DFT (PBEsol) predicts that Pca2₁ ZrO2 with 3.12% Sr on cation sites, compensated by vacancies on 1.56% of O sites ((111) film at +2% biaxial strain, one quasi-random Zr31SrO63 cell, single domain, axis 1 the long one and 3 along the polarization as counted from fluorite) (remark: not checked against measurements) has a piezoelectric tensor component e33 of -1.33 C/m², a piezoelectric tensor component e31 of -1.97 C/m², a piezoelectric tensor component e32 of -1.97 C/m², a piezoelectric tensor component e15 of -0.40 C/m² and a piezoelectric tensor component e24 of 0.72 C/m².